First-principles data

Crystal & Space group & Case & Theory & Specific surface energy [J m-2] \\
\hline
LaNiC2(100) slab & Amm2 & no spin & GGA-PBEsol & 1.58 \\